Calculations on BaPtSn (space group P213) with r²SCAN yield a density of 8.20 g/cm³, an energy above competing phases of -92 meV/atom, a cohesive energy of 4.62 eV/atom and a states at Fermi level of 0.20 per eV per atom.
With r²SCAN, we obtain for NiRh (space group I4_1/amd, No. 141) a density of 10.81 g/cm³, an energy above competing phases of 29 meV/atom, a cohesive energy of 5.02 eV/atom and a states at Fermi level of 1.46 per eV per atom.
Calculations on TlLuF6 (space group R-3, No. 148) with r²SCAN yield a density of 6.04 g/cm³, an energy above competing phases of 67 meV/atom and a cohesive energy of 4.59 eV/atom.
Calculations on TlLaSe2 (space group R-3m, No. 166) with HSE06 yield a net magnetic moment of 0.00 μB/atom.